| Crystal | Symmetry | System | Method | Formation enthalpy [eV/atom] |
|---|---|---|---|---|
| IrNb2Te6 | P-31m | NM calculation | r²SCAN+rVV10 | -0.3 |
| Re2Sc5C7 | Cmmm | - | DFT (r2SCAN) | -0.6 |
| PtSi15B8P8 | C2 | - | DFT (r2SCAN) | -0.2 |
| Rb24CaCd7I40 | I-4m2 | - | HSEsol | -1.4 |
| In4HgP4S | R3m | - | hybrid DFT (HSE06) | -0.3 |
| ordered CdTe0.75S0.25 | P-4m2 | - | r²SCAN+rVV10 | -0.6 |
| AlB15As8P8 | C2 | - | r²SCANh | -0.3 |
| YSbOS2 | P4/nmm | - | rev-vdW-DF2 | -1.8 |
| Mo5As4 | I4/m | - | DFT (r2SCAN) | -0.3 |
| ZnAg2GeTe3Se | Cm | - | r²SCAN+rVV10 | -0.2 |
| Sc9N5 | Cm | NM calculation | DFT (r2SCAN) | -1.5 |
| Ga2CoZr | I4mm | - | DFT (r2SCAN) | -0.5 |
| Ga3BiTe2 | I4/mmm | - | r²SCAN+rVV10 | -0.1 |
| Y2Zr5Ir3 | Cmc21 | - | DFT (r2SCAN) | -0.7 |
| Ag24SbP7Se32 | Cm | - | HSEsol | -0.2 |
| W4Ca7O19 | C2/m | - | DFT (r2SCAN) | -2.9 |
| Sn3Co2Se3 | R-3 | - | DFT (r2SCAN) | -0.3 |
| ScLa3O6 | Ia-3 | - | DFT (r2SCAN) | -3.6 |
| Ti8ON3 | Cmmm | - | DFT (r2SCAN) | -1.6 |
| ordered InAs0.75P0.25 | P-43m | - | r²SCAN+rVV10 | -0.4 |
| BaTeF6 | Fdd2 | - | r²SCAN+rVV10 | -3.1 |
| BiIn2P | I-42d | - | r²SCAN+rVV10 | -0.2 |
| Cu8Ge7SiO8N8 | Cm | - | r²SCANh | -0.8 |
| MgCu2O4 | I4_1/amd | - | r²SCAN+U+rVV10 | -1.2 |